Computed values

At the HSE06 level, a substitutional cerium impurity at the aluminum site in 2H-aluminium nitride shows a d_NN(Ce–N) at q = +1 of 2.14 Å, a Ce dopant offset from the lattice site at q = +1 of 0.06 Å, a d_NN(Ce–N) at q = 0 of 2.24 Å and a Ce dopant offset from the lattice site at q = 0 of 0.01 Å.